Relaxed structures from a DFT study of one NO molecule in amorphous SiO2 of low density

They can include metastable forms, forms that only their symmetry keeps from distorting, and reference structures, such as a clean host or a free molecule. Many lattices were held, and may come from another functional. Learned potentials proposed many of the starting structures, and made any amorphous part.

A cell of the film with one added NO (1 N, 73 O and 36 Si atoms, net moment 1 μB), relaxed in r2SCAN+rVV10:
110
Lattice="12.6219 -0.3229 -0.1743 -0.3247 11.9577 0.0603 -0.176 0.0617 12.094" pbc="T T T"
O 9.454 7.753 0.011
Si 10.43 6.442 0.167
O 2.944 3.06 0.42
O 9.669 5.137 0.748
Si 9.019 9.184 0.667
O 4.284 0.312 0.789
O 8.871 0.616 1.043
O 4.882 4.733 1.03
O 11.676 6.876 1.084
Si 8.252 4.515 1.162
Si 1.409 10.943 1.195
O 0.039 10.098 1.254
Si 6.012 9.15 1.351
O 7.619 9.053 1.473
Si 3.609 3.901 1.622
O 10.092 9.631 1.773
O 8.432 3.067 1.872
O 2.728 10.214 1.856
O 1.476 0.314 2.063
O 5.311 7.886 2.078
O 5.42 10.482 2.083
Si 3.991 11.239 2.124
O 2.542 4.949 2.188
O 7.641 5.638 2.158
Si 8.971 1.6 2.33
Si 11.58 9.723 2.316
Si 12.34 7.023 2.539
O 1.329 7.202 2.64
O 4.066 2.887 2.797
O 10.495 1.737 2.868
O 11.959 8.439 3.196
Si 2.283 6.072 3.307
O 11.732 11.002 3.277
O 4.087 -0.001 3.485
Si 0.787 0.245 3.541
O 11.71 5.928 3.524
O 8.135 0.975 3.574
O 6.162 4.139 3.596
Si 5.057 7.534 3.646
Si 7.136 5.401 3.66
O 3.682 6.7 3.809
O 0.321 1.69 4.034
Si 5.08 3.072 4.039
Si 11.482 2.001 4.122
O 6.318 6.677 4.206
O 11.787 3.554 4.311
O 5.805 1.687 4.409
O 1.44 5.382 4.519
O 5.004 8.885 4.505
O 8.413 5.009 4.57
O 1.471 11.514 4.667
Si 7.068 0.747 4.764
Si -0.172 5.301 4.758
O 6.298 11.156 4.946
Si 3.017 11.869 4.999
O 4.303 3.585 5.362
O 10.835 1.467 5.528
Si 5.261 10.067 5.564
O 3.309 1.254 5.834
O 3.816 10.753 5.853
Si 8.449 4.602 6.127
O 12.139 5.444 6.091
O 7.561 1.222 6.249
O 9.688 3.645 6.485
O 7.11 3.779 6.523
Si 3.945 2.551 6.564
Si 10.661 2.39 6.851
O 8.479 6 6.927
O 5.844 9.463 6.929
Si 6.892 2.34 7.246
O 12.086 3.057 7.263
O 5.29 2.134 7.394
O 2.893 3.27 7.54
Si 12.308 4.656 7.488
O 10.075 1.6 8.136
O 1.183 5.216 8.192
Si 7.798 6.448 8.316
O 7.535 8.048 8.374
Si 6.137 8.885 8.395
O 11.185 5.209 8.488
O 6.357 5.718 8.484
Si 2.552 4.473 8.567
O 3.738 5.563 8.604
O 7.629 2.303 8.691
N 10.572 8.562 8.717
O 4.958 7.88 8.902
Si 5.028 6.289 9.218
Si 9.113 2.117 9.351
O 6.245 10.113 9.433
O 8.773 5.942 9.484
Si 10.137 5.101 9.698
O 10.94 9.067 9.7
O 9.704 3.534 9.923
O 2.363 3.841 10.039
O 9.054 1.013 10.536
O 3.217 1.415 10.56
O 4.088 11.086 10.613
O 5.207 6.029 10.816
Si 5.602 10.57 10.837
O 4.852 3.441 10.9
O 10.867 5.905 10.894
Si 3.297 2.954 10.994
Si 3.433 0.077 11.413
O 6.521 11.764 11.457
Si 8.438 0.026 11.67
Si 5.495 4.703 11.707
O 8.756 10.475 11.684
O 1.646 11.375 11.768
O 5.513 9.304 11.859
O 7.07 4.456 11.983

A cell of the film with one added NO (1 N, 73 O and 36 Si atoms, net moment 1 μB), relaxed in r2SCAN+rVV10:
110
Lattice="12.6219 -0.3229 -0.1743 -0.3247 11.9577 0.0603 -0.176 0.0617 12.094" pbc="T T T"
O 9.45 7.749 0.009
Si 10.428 6.44 0.169
O 2.943 3.056 0.417
O 9.667 5.134 0.75
Si 9.016 9.181 0.664
O 4.282 0.309 0.783
O 8.869 0.614 1.039
O 4.879 4.731 1.03
O 11.673 6.878 1.086
Si 8.249 4.515 1.16
O 0.033 10.103 1.245
Si 1.405 10.946 1.187
Si 6.008 9.148 1.346
O 7.615 9.052 1.469
Si 3.605 3.899 1.62
O 10.088 9.626 1.771
O 2.722 10.214 1.849
O 8.425 3.064 1.867
O 1.472 0.318 2.054
O 5.309 7.883 2.073
O 5.414 10.479 2.079
Si 3.986 11.237 2.118
O 2.535 4.947 2.181
O 7.638 5.637 2.157
Si 8.966 1.598 2.326
Si 11.578 9.726 2.309
Si 12.34 7.027 2.539
O 1.328 7.202 2.638
O 4.06 2.887 2.797
O 10.489 1.739 2.865
O 11.966 8.447 3.192
Si 2.28 6.069 3.302
O 11.727 11.01 3.266
O 4.084 -0.002 3.479
Si 0.783 0.25 3.531
O 11.708 5.937 3.527
O 8.13 0.971 3.569
O 6.157 4.14 3.595
Si 5.055 7.53 3.642
Si 7.133 5.399 3.658
O 3.681 6.694 3.803
O 0.317 1.696 4.025
Si 5.076 3.071 4.038
Si 11.478 2.005 4.117
O 6.316 6.677 4.204
O 11.779 3.559 4.306
O 5.802 1.687 4.406
O 1.437 5.379 4.514
O 4.998 8.882 4.5
O 8.41 5.005 4.568
O 1.465 11.518 4.658
Si 7.064 0.745 4.76
Si -0.175 5.303 4.756
O 6.29 11.154 4.941
Si 3.012 11.869 4.992
O 4.3 3.583 5.363
O 10.835 1.469 5.524
Si 5.254 10.065 5.558
O 3.307 1.252 5.83
O 3.808 10.75 5.845
Si 8.447 4.599 6.126
O 12.139 5.443 6.09
O 7.56 1.219 6.244
O 9.688 3.644 6.484
O 7.109 3.776 6.522
Si 3.944 2.546 6.562
Si 10.662 2.389 6.848
O 8.478 5.997 6.924
O 5.836 9.463 6.925
Si 6.891 2.335 7.243
O 12.088 3.056 7.259
O 5.29 2.127 7.391
O 2.892 3.262 7.541
Si 12.311 4.655 7.487
O 10.077 1.6 8.135
O 1.188 5.215 8.187
Si 7.802 6.45 8.313
O 7.535 8.049 8.364
Si 6.136 8.883 8.388
O 11.193 5.208 8.49
O 6.365 5.714 8.492
Si 2.555 4.469 8.563
O 3.744 5.556 8.596
O 7.628 2.297 8.688
O 4.959 7.875 8.896
N 10.672 8.615 8.911
Si 5.03 6.286 9.216
Si 9.112 2.116 9.349
O 6.243 10.109 9.428
O 8.784 5.955 9.479
Si 10.141 5.103 9.697
O 9.699 3.537 9.917
O 11.048 9.116 9.894
O 2.364 3.842 10.037
O 9.055 1.013 10.534
O 3.217 1.415 10.554
O 4.087 11.085 10.607
O 5.199 6.028 10.815
Si 5.6 10.567 10.832
O 4.852 3.439 10.899
O 10.869 5.899 10.899
Si 3.297 2.952 10.992
Si 3.432 0.076 11.406
O 6.521 11.761 11.452
Si 8.437 0.024 11.666
Si 5.491 4.703 11.706
O 8.756 10.472 11.681
O 1.644 11.374 11.759
O 5.51 9.302 11.854
O 7.068 4.46 11.979

A cell of the film with one added NO (1 N, 73 O and 36 Si atoms, net moment 1 μB), relaxed in r2SCAN+rVV10:
110
Lattice="12.0063 -0.0987 -0.417 -0.0958 12.1549 0.129 -0.4126 0.1279 12.502" pbc="T T T"
O 10.174 1.195 -0.246
O 7.896 2.51 -0.114
Si 7.558 4.067 -0.076
Si 10.796 10.111 0.066
O 11.803 11.388 0.09
O 11.685 8.773 0.242
O 7.869 12.04 0.247
O 8.892 4.93 0.311
O 1.618 7.006 0.256
O 0.746 1.858 0.465
Si 0.568 3.469 0.466
Si 7.103 7.911 0.732
Si 1.267 8.529 0.674
O 7.213 9.522 0.658
O 6.439 4.303 1.073
O 9.669 10.304 1.212
Si 8.1 10.757 1.219
O 8.491 7.33 1.357
Si 9.095 5.854 1.64
O 5.849 7.518 1.683
O 0.182 3.985 1.93
O 10.646 5.966 2.045
O 1.797 8.688 2.193
Si 6.714 4.46 2.658
O 8.204 5.135 2.808
O 7.674 11.115 2.752
Si -0.04 5.23 2.919
O 1.228 6.225 2.99
Si 5.279 7.018 3.12
O 3.696 7.213 3.21
O 6.715 2.993 3.332
O 5.579 5.426 3.267
Si 2.129 7.544 3.298
O 11.728 4.453 3.938
O 8.543 1.078 3.972
Si 8.313 11.601 4.169
O 6.016 7.85 4.317
O 9.675 10.725 4.362
Si 7.52 2.238 4.511
O 8.641 8.239 4.454
O 11.288 8.578 4.64
O 1.786 8.079 4.784
Si 9.846 9.225 4.971
Si 7.341 7.57 5.202
O 8.319 3.373 5.315
O 7.38 5.954 5.349
Si 11.392 5.005 5.407
O 6.444 1.531 5.493
O 9.859 5.462 5.491
O 7.425 11.324 5.52
Si 0.537 7.965 5.806
Si 8.428 4.86 5.904
O 0.281 6.403 6.133
Si 6.498 0.105 6.262
O 4.968 11.523 6.263
O 11.613 3.802 6.433
O 9.753 9.313 6.589
O 7.382 8.19 6.718
O 4.27 3.654 7.074
O 3.252 9.587 7.073
O 0.866 8.651 7.236
O 2.536 12.137 7.162
Si 3.784 11.095 7.253
O 8.208 4.731 7.507
Si 8.798 8.413 7.523
N 4.732 2.726 7.602
O 6.922 0.414 7.811
O 1.346 2.214 7.817
O 9.495 6.974 7.812
O 10.784 1.677 7.857
Si -0.087 2.934 8.074
Si 2.214 8.854 8.095
Si 1.838 0.732 8.231
Si 8.732 5.786 8.613
O 2.842 7.448 8.612
O 4.4 11.129 8.749
O 0.41 12.028 8.749
Si 11.11 0.37 8.78
O 8.651 9.097 8.95
O 9.795 11.477 8.882
Si 6.944 0.338 9.442
O -0.028 3.794 9.431
O 2.884 0.885 9.475
O 7.581 6.508 9.465
O 1.955 9.743 9.453
O 9.707 4.991 9.592
O 5.031 6.52 9.754
Si 8.871 10.454 9.751
Si 3.57 7.105 10.023
O 7.365 11.007 9.957
Si 4.026 12.075 10.01
Si 11.166 4.59 10.076
O 5.514 0.691 10.154
O 8.011 1.287 10.237
O 11.424 0.852 10.288
Si 6.413 6.311 10.547
O 0.081 5.993 10.763
O 2.732 6.013 10.857
O 3.654 8.454 10.932
Si 2.669 9.743 10.938
O 6.526 4.774 11.058
O 9.599 10.173 11.153
O 3.522 11.097 11.194
O 10.98 3.801 11.475
Si 1.389 5.914 11.725
O 6.503 7.376 11.765
Si 11.268 0.858 11.89
Si 8.199 1.305 11.868
O 1.585 9.641 12.122
O 1.439 4.47 12.476

A cell of the film with one added NO (1 N, 73 O and 36 Si atoms, net moment 1 μB), relaxed in r2SCAN+rVV10:
110
Lattice="12.0063 -0.0987 -0.417 -0.0958 12.1549 0.129 -0.4126 0.1279 12.502" pbc="T T T"
O 10.192 1.202 -0.22
O 7.91 2.511 -0.078
Si 7.574 4.07 -0.036
O 1.881 4.342 0.016
Si 10.81 10.116 0.102
O 11.818 11.392 0.123
O 1.627 7.004 0.294
O 11.698 8.775 0.274
O 7.889 12.042 0.282
O 8.909 4.929 0.357
O 0.764 1.861 0.494
Si 0.593 3.472 0.502
Si 1.278 8.528 0.711
O 7.235 9.522 0.699
Si 7.128 7.912 0.774
O 6.452 4.306 1.11
O 9.688 10.309 1.253
Si 8.119 10.761 1.258
O 8.513 7.329 1.405
Si 9.112 5.85 1.687
O 5.869 7.518 1.72
O 0.204 3.984 1.966
O 10.662 5.956 2.097
O 1.803 8.687 2.232
Si 6.722 4.462 2.696
O 7.69 11.12 2.789
O 8.213 5.134 2.851
Si -0.018 5.223 2.961
O 1.246 6.224 3.031
Si 5.294 7.023 3.157
O 3.711 7.223 3.246
O 5.587 5.43 3.305
Si 2.142 7.545 3.337
O 6.713 2.997 3.372
O 8.552 1.086 4.006
O 11.757 4.441 3.981
Si 8.329 11.609 4.205
O 6.032 7.856 4.354
O 9.692 10.735 4.397
Si 7.523 2.24 4.547
O 8.656 8.248 4.495
O 11.303 8.588 4.683
O 1.799 8.081 4.823
N 3.432 2.753 4.904
Si 9.861 9.236 5.01
Si 7.355 7.577 5.24
O 8.321 3.376 5.351
Si 11.402 5.006 5.441
O 7.392 5.961 5.389
O 6.448 1.527 5.523
O 9.869 5.461 5.506
O 7.444 11.327 5.559
Si 0.55 7.967 5.845
O 3.726 3.354 5.859
Si 8.44 4.864 5.936
O 0.288 6.405 6.167
Si 6.51 0.106 6.295
O 4.986 11.511 6.301
O 11.612 3.813 6.481
O 9.765 9.328 6.627
O 7.396 8.199 6.757
O 3.263 9.579 7.114
O 2.557 12.136 7.187
O 0.88 8.644 7.28
Si 3.798 11.086 7.287
O 8.236 4.737 7.541
Si 8.814 8.421 7.558
O 6.921 0.429 7.846
O 1.352 2.207 7.817
O 9.517 6.983 7.836
O 10.796 1.674 7.888
Si -0.073 2.93 8.104
Si 2.227 8.849 8.14
Si 1.851 0.732 8.251
Si 8.766 5.791 8.644
O 2.859 7.447 8.664
Si 11.126 0.368 8.811
O 4.408 11.128 8.786
O 0.426 12.028 8.775
O 9.81 11.476 8.917
O 8.668 9.096 8.989
Si 6.954 0.34 9.476
O 2.9 0.897 9.49
O 0.006 3.772 9.471
O 7.619 6.506 9.507
O 1.965 9.742 9.494
O 9.755 5 9.611
O 5.067 6.544 9.791
Si 8.884 10.456 9.787
O 7.377 11.009 9.984
Si 4.032 12.082 10.041
Si 11.208 4.589 10.104
Si 3.603 7.115 10.07
O 5.522 0.695 10.184
O 11.445 0.85 10.318
O 8.02 1.288 10.272
Si 6.445 6.318 10.585
O 0.135 5.985 10.78
O 2.782 6.022 10.921
O 3.68 8.472 10.971
Si 2.681 9.75 10.977
O 6.547 4.78 11.096
O 9.607 10.18 11.193
O 3.522 11.113 11.23
O 11.009 3.815 11.509
Si 1.426 5.914 11.765
O 6.537 7.38 11.806
Si 11.285 0.862 11.92
Si 8.214 1.307 11.903
O 1.601 9.64 12.163

A cell of the film with one added NO (1 N, 73 O and 36 Si atoms, net moment 1 μB), relaxed in r2SCAN+rVV10:
110
Lattice="12.0063 -0.0987 -0.417 -0.0958 12.1549 0.129 -0.4126 0.1279 12.502" pbc="T T T"
O 10.182 1.204 -0.229
O 7.905 2.517 -0.083
Si 7.564 4.075 -0.041
O 1.871 4.343 0.019
Si 10.802 10.117 0.099
O 11.809 11.393 0.118
O 8.896 4.939 0.349
O 1.62 7.004 0.291
O 11.689 8.777 0.273
O 7.88 12.047 0.277
O 0.752 1.863 0.493
Si 0.579 3.474 0.497
Si 1.27 8.527 0.71
O 7.223 9.529 0.698
Si 7.111 7.919 0.774
O 6.444 4.309 1.108
O 9.678 10.312 1.248
Si 8.11 10.767 1.254
O 8.495 7.335 1.406
Si 9.099 5.857 1.682
O 5.851 7.528 1.718
O 0.183 3.989 1.959
O 10.651 5.97 2.085
O 1.793 8.685 2.232
Si 6.716 4.464 2.694
O 8.209 5.133 2.847
O 7.683 11.129 2.785
Si -0.036 5.229 2.954
O 1.234 6.221 3.029
Si 5.283 7.027 3.155
O 3.699 7.219 3.248
O 5.584 5.436 3.301
Si 2.13 7.543 3.336
O 6.709 2.997 3.366
O 8.541 1.091 4.013
O 11.729 4.448 3.971
Si 8.321 11.613 4.203
O 6.021 7.863 4.35
O 9.684 10.739 4.393
Si 7.504 2.24 4.55
O 8.646 8.254 4.492
O 11.292 8.59 4.683
O 1.787 8.076 4.823
Si 9.851 9.241 5.007
Si 7.343 7.583 5.237
O 8.293 3.374 5.366
Si 11.385 5.002 5.438
O 7.383 5.969 5.385
O 6.425 1.515 5.514
O 9.851 5.449 5.522
O 7.435 11.323 5.555
Si 0.536 7.964 5.844
Si 8.415 4.864 5.942
O 0.27 6.403 6.162
Si 6.499 0.098 6.291
O 4.979 11.497 6.301
O 11.614 3.803 6.468
O 9.753 9.336 6.625
O 7.382 8.206 6.753
O 3.259 9.566 7.119
N 5.336 4.043 7.224
O 2.55 12.121 7.189
O 0.87 8.638 7.28
Si 3.793 11.073 7.291
O 8.207 4.747 7.55
Si 8.8 8.428 7.554
O 6.915 0.423 7.841
O 1.35 2.2 7.816
O 9.503 6.99 7.83
O 10.791 1.674 7.884
O 5.014 3.185 7.944
Si -0.074 2.926 8.096
Si 2.216 8.841 8.143
Si 1.844 0.724 8.249
Si 8.757 5.801 8.645
O 2.842 7.437 8.668
Si 11.119 0.368 8.808
O 4.404 11.121 8.789
O 0.416 12.023 8.772
O 9.799 11.48 8.916
O 8.654 9.101 8.985
Si 6.944 0.342 9.472
O 2.89 0.888 9.49
O 0.005 3.774 9.46
O 7.618 6.514 9.518
O 1.957 9.738 9.495
O 9.756 5.005 9.598
O 5.061 6.546 9.784
Si 8.875 10.459 9.786
O 7.369 11.013 9.988
Si 4.026 12.078 10.041
Si 11.207 4.591 10.093
Si 3.595 7.111 10.071
O 5.513 0.696 10.181
O 11.44 0.852 10.314
O 8.008 1.295 10.265
Si 6.436 6.323 10.586
O 0.136 5.985 10.774
O 2.783 6.016 10.927
O 3.671 8.468 10.97
Si 2.674 9.747 10.977
O 6.534 4.782 11.091
O 9.601 10.178 11.188
O 3.516 11.109 11.23
O 11.002 3.816 11.497
Si 1.422 5.912 11.765
O 6.521 7.383 11.807
Si 11.277 0.863 11.915
Si 8.205 1.312 11.895
O 1.594 9.64 12.164

A cell of the film with one added NO (1 N, 73 O and 36 Si atoms, net moment 1 μB), relaxed in r2SCAN+rVV10:
110
Lattice="12.0063 -0.0987 -0.417 -0.0958 12.1549 0.129 -0.4126 0.1279 12.502" pbc="T T T"
O 10.224 1.202 -0.225
O 7.955 2.531 -0.084
Si 7.616 4.089 -0.046
O 1.889 4.359 0.001
Si 10.839 10.128 0.098
O 11.853 11.399 0.122
O 8.949 4.951 0.345
O 1.661 7.022 0.288
O 11.723 8.785 0.272
O 7.914 12.061 0.282
O 0.793 1.871 0.494
Si 0.61 3.481 0.494
Si 1.305 8.544 0.706
O 7.261 9.543 0.689
Si 7.154 7.932 0.76
O 6.494 4.326 1.1
O 9.716 10.325 1.247
Si 8.147 10.777 1.254
O 8.543 7.353 1.385
Si 9.147 5.877 1.672
O 5.9 7.538 1.712
O 0.222 3.999 1.957
O 10.698 5.99 2.079
O 1.834 8.702 2.225
Si 6.764 4.482 2.686
O 8.253 5.162 2.84
O 7.722 11.13 2.787
Si 0.008 5.245 2.947
O 1.28 6.234 3.022
Si 5.327 7.038 3.148
O 3.744 7.235 3.236
O 5.626 5.446 3.293
Si 2.175 7.558 3.327
O 6.767 3.015 3.358
O 8.588 1.097 3.997
O 11.771 4.464 3.964
Si 8.365 11.621 4.202
O 6.063 7.868 4.348
O 0.754 1.478 4.358
O 9.723 10.74 4.394
Si 7.567 2.257 4.538
O 8.687 8.254 4.485
O 11.334 8.591 4.669
O 1.833 8.091 4.814
Si 9.893 9.239 5.002
N -0.124 1.233 5.081
Si 7.387 7.586 5.233
O 8.371 3.39 5.34
Si 11.432 5.021 5.433
O 7.424 5.97 5.383
O 6.49 1.55 5.518
O 9.903 5.485 5.516
O 7.477 11.345 5.556
Si 0.582 7.976 5.834
Si 8.475 4.876 5.933
O 0.328 6.413 6.159
Si 6.545 0.128 6.289
O 5.015 11.544 6.293
O 11.647 3.807 6.449
O 9.804 9.325 6.62
O 7.431 8.207 6.75
O 3.281 9.617 7.095
O 2.59 12.178 7.185
O 0.907 8.661 7.266
Si 3.825 11.12 7.279
O 8.262 4.744 7.536
Si 8.847 8.426 7.555
O 6.951 0.447 7.843
O 9.543 6.987 7.845
O 10.821 1.696 7.896
O 1.387 2.247 7.861
Si -0.054 2.953 8.101
Si 2.255 8.876 8.124
Si 1.881 0.761 8.257
Si 8.77 5.803 8.644
O 2.896 7.474 8.636
Si 11.158 0.384 8.806
O 4.437 11.145 8.777
O 0.457 12.048 8.764
O 9.842 11.492 8.912
O 8.702 9.111 8.982
O -0.008 3.831 9.448
Si 6.985 0.353 9.473
O 2.929 0.903 9.501
O 7.609 6.532 9.477
O 1.993 9.758 9.484
O 9.727 5.013 9.646
O 5.067 6.534 9.798
Si 8.917 10.47 9.78
O 7.409 11.021 9.977
Si 4.064 12.088 10.041
Si 11.193 4.611 10.11
Si 3.607 7.122 10.053
O 5.554 0.703 10.183
O 11.484 0.858 10.316
O 8.051 1.301 10.269
Si 6.457 6.332 10.576
O 0.104 6.014 10.806
O 2.756 6.031 10.874
O 3.688 8.469 10.967
Si 2.704 9.758 10.97
O 6.587 4.796 11.086
O 9.639 10.195 11.187
O 3.56 11.111 11.225
O 11.02 3.805 11.502
Si 1.422 5.932 11.753
O 6.557 7.398 11.793
Si 11.32 0.868 11.917
Si 8.247 1.321 11.899
O 1.62 9.659 12.154

A cell of the film with one added NO (1 N, 73 O and 36 Si atoms, net moment 1 μB), relaxed in r2SCAN+rVV10:
110
Lattice="12.0063 -0.0987 -0.417 -0.0958 12.1549 0.129 -0.4126 0.1279 12.502" pbc="T T T"
O 10.227 1.198 -0.229
O 7.964 2.533 -0.087
Si 7.627 4.091 -0.048
O 1.891 4.359 -0.003
Si 10.843 10.128 0.096
O 11.859 11.398 0.117
O 8.959 4.952 0.348
O 1.661 7.021 0.292
O 11.726 8.786 0.276
O 7.914 12.062 0.276
O 0.795 1.872 0.493
Si 0.61 3.481 0.491
Si 1.308 8.543 0.708
O 7.264 9.542 0.687
Si 7.157 7.931 0.759
O 6.501 4.327 1.095
O 9.717 10.329 1.242
Si 8.148 10.779 1.249
O 8.544 7.352 1.388
Si 9.151 5.878 1.677
O 5.901 7.535 1.706
O 0.22 4.006 1.951
O 10.7 5.995 2.088
O 1.837 8.701 2.228
Si 6.768 4.479 2.683
O 8.256 5.159 2.841
O 7.722 11.135 2.782
Si 0.011 5.246 2.947
O 1.284 6.233 3.026
Si 5.331 7.035 3.143
O 3.748 7.233 3.235
O 5.629 5.444 3.289
Si 2.179 7.557 3.329
O 6.77 3.011 3.351
O 8.595 1.096 3.999
O 11.774 4.455 3.962
Si 8.366 11.619 4.198
O 6.068 7.867 4.341
N 0.467 1.572 4.404
O 9.722 10.736 4.386
Si 7.568 2.254 4.534
O 8.692 8.249 4.481
O 11.339 8.591 4.665
O 1.838 8.09 4.816
Si 9.896 9.237 4.996
Si 7.39 7.585 5.229
O -0.154 1.126 5.285
O 8.369 3.389 5.338
Si 11.433 5.017 5.428
O 7.424 5.969 5.383
O 6.49 1.546 5.512
O 9.903 5.482 5.505
O 7.478 11.342 5.552
Si 0.585 7.974 5.833
Si 8.476 4.875 5.928
O 0.327 6.41 6.152
Si 6.546 0.125 6.285
O 5.017 11.54 6.29
O 11.643 3.808 6.45
O 9.806 9.325 6.614
O 7.434 8.21 6.745
O 3.275 9.621 7.093
O 2.594 12.186 7.18
O 0.907 8.655 7.267
Si 3.825 11.122 7.276
O 8.268 4.741 7.532
Si 8.85 8.427 7.55
O 6.953 0.444 7.838
O 9.545 6.987 7.837
O 10.826 1.698 7.896
O 1.391 2.254 7.862
Si -0.051 2.958 8.103
Si 2.254 8.875 8.123
Si 1.886 0.768 8.254
Si 8.773 5.805 8.639
O 2.903 7.476 8.634
Si 11.165 0.386 8.806
O 4.436 11.144 8.775
O 0.464 12.052 8.762
O 9.851 11.491 8.911
O 8.709 9.111 8.977
O -0.007 3.837 9.447
Si 6.99 0.351 9.469
O 2.935 0.909 9.497
O 7.609 6.536 9.466
O 1.991 9.756 9.485
O 9.728 5.019 9.646
O 5.069 6.531 9.802
Si 8.925 10.47 9.777
O 7.417 11.021 9.973
Si 4.067 12.09 10.038
Si 11.192 4.614 10.11
Si 3.61 7.124 10.054
O 5.559 0.699 10.181
O 11.491 0.86 10.314
O 8.054 1.302 10.264
Si 6.464 6.334 10.573
O 0.103 6.017 10.808
O 2.755 6.037 10.874
O 3.693 8.473 10.965
Si 2.705 9.759 10.969
O 6.601 4.798 11.083
O 9.646 10.191 11.183
O 3.557 11.115 11.222
O 11.02 3.805 11.499
Si 1.422 5.933 11.754
O 6.566 7.4 11.789
Si 11.324 0.868 11.915
Si 8.251 1.321 11.894
O 1.624 9.656 12.155

A cell of the film with one added NO (1 N, 73 O and 36 Si atoms, net moment 1 μB), relaxed in r2SCAN+rVV10:
110
Lattice="12.0063 -0.0987 -0.417 -0.0958 12.1549 0.129 -0.4126 0.1279 12.502" pbc="T T T"
O 10.2 1.195 -0.225
O 7.929 2.519 -0.079
Si 7.589 4.076 -0.04
O 1.877 4.344 0.017
Si 10.816 10.116 0.102
O 11.828 11.388 0.126
O 1.636 7.007 0.297
O 11.701 8.774 0.276
O 7.892 12.048 0.283
O 8.921 4.939 0.353
O 0.77 1.86 0.496
Si 0.591 3.47 0.501
Si 1.282 8.529 0.712
O 7.237 9.529 0.694
Si 7.131 7.918 0.769
O 6.466 4.31 1.107
O 9.691 10.312 1.25
Si 8.123 10.765 1.256
O 8.517 7.339 1.4
Si 9.12 5.862 1.683
O 5.873 7.525 1.716
O 0.197 3.988 1.962
O 10.67 5.972 2.094
O 1.808 8.688 2.233
Si 6.735 4.466 2.693
O 8.225 5.142 2.848
O 7.694 11.121 2.788
Si -0.017 5.23 2.956
O 1.253 6.222 3.032
Si 5.301 7.024 3.153
O 3.718 7.222 3.243
O 5.599 5.433 3.299
Si 2.149 7.545 3.335
O 6.735 3 3.365
O 8.561 1.085 4.005
O 11.751 4.442 3.973
N -0.033 1.388 4.077
Si 8.336 11.607 4.204
O 6.039 7.855 4.351
O 9.696 10.728 4.393
Si 7.535 2.241 4.545
O 8.664 8.241 4.492
O 11.31 8.585 4.68
O 11.695 1.101 4.776
O 1.808 8.08 4.822
Si 9.867 9.231 5.007
Si 7.361 7.574 5.238
O 8.337 3.375 5.35
Si 11.406 5.006 5.438
O 7.397 5.957 5.389
O 6.458 1.529 5.522
O 9.875 5.467 5.511
O 7.451 11.327 5.558
Si 0.557 7.965 5.842
Si 8.448 4.863 5.937
O 0.298 6.402 6.161
Si 6.518 0.107 6.294
O 4.992 11.516 6.3
O 11.618 3.804 6.468
O 9.772 9.325 6.625
O 7.402 8.198 6.754
O 3.266 9.584 7.11
O 2.562 12.141 7.186
O 0.885 8.643 7.277
Si 3.803 11.09 7.287
O 8.242 4.735 7.541
Si 8.819 8.421 7.557
O 6.926 0.428 7.846
O 1.361 2.218 7.84
O 9.521 6.983 7.839
O 10.799 1.681 7.898
Si -0.07 2.934 8.104
Si 2.231 8.851 8.138
Si 1.854 0.736 8.251
Si 8.763 5.794 8.645
O 2.864 7.449 8.659
Si 11.133 0.37 8.811
O 4.414 11.126 8.785
O 0.428 12.029 8.765
O 9.814 11.48 8.918
O 8.672 9.1 8.986
Si 6.959 0.341 9.477
O 2.903 0.889 9.493
O -0.003 3.796 9.46
O 7.61 6.514 9.495
O 1.969 9.742 9.493
O 9.741 5.006 9.627
O 5.061 6.536 9.795
Si 8.891 10.458 9.787
O 7.384 11.011 9.987
Si 4.038 12.077 10.041
Si 11.198 4.595 10.107
Si 3.598 7.112 10.069
O 5.527 0.693 10.184
O 11.461 0.843 10.32
O 8.024 1.291 10.271
Si 6.445 6.321 10.582
O 0.119 5.993 10.794
O 2.77 6.019 10.911
O 3.676 8.466 10.973
Si 2.683 9.748 10.977
O 6.56 4.783 11.093
O 9.616 10.179 11.191
O 3.53 11.107 11.23
O 11.008 3.805 11.505
Si 1.42 5.915 11.766
O 6.54 7.384 11.802
Si 11.296 0.857 11.921
Si 8.223 1.31 11.901
O 1.601 9.643 12.162
